compound & space group & method & remark & enthalpy of formation [eV/atom] \\
\hline
In8As7Sb & P-4m2 & GAM & - & -0.10 \\
tetragonal Au$_{4}$CuSn$_{4}$ & No. 121 & MACE-MPA-0 (machine-learned potential) & - & -0.11 \\
Cd5HgSTe5 & Pmm2 & hybrid DFT (HSE06) & - & -0.54 \\
rhombohedral Hf$_{4}$Ir$_{2}$Co & No. 166 & DFT (LDA) & doubtful: it includes the strain energy of another functional's geometry & -0.63 \\